Crystal & Case & Functional & Remark & Result \\
\hline
H_i in a-In-Al-Zn-O (In:Al:Zn = 3:1:2) & mean over sites & HSE06 + transition-state theory with r2SCAN prefactors & a learned potential made the glass; not checked against measurements; in r2SCAN it would probably ionise first at some sites; a larger cell would probably lower r2SCAN's barrier at most sites & common logarithm of the jump frequency in s⁻¹, lowest-barrier step from H on a metal to a hydroxyl group, charge -1, 100 °C -1.0; common logarithm of the jump frequency in s⁻¹, lowest-barrier step from H on a metal to a hydroxyl group, charge -1, 250 °C 3.1; common logarithm of the jump frequency in s⁻¹, lowest-barrier step from H on a metal to a hydroxyl group, charge -1, 400 °C 5.4 \\
interstitial N$_2$ molecule in a-InGaZnO of composition In:Ga:Zn = 3:1:1 & mean over sites beside voids & HSE06 + transition-state theory with r2SCAN prefactors & a learned potential made the glass; not checked against measurements; a lower hop is often missed; one hop doesn't show how mobile it is & log10 of the lowest-barrier hop rate per second for N$_2$ migration, charge 0, at 100 °C -18.0; log10 of the lowest-barrier hop rate per second for N$_2$ migration, charge 0, at 250 °C -9.4; log10 of the lowest-barrier hop rate per second for N$_2$ migration, charge 0, at 400 °C -4.6 \\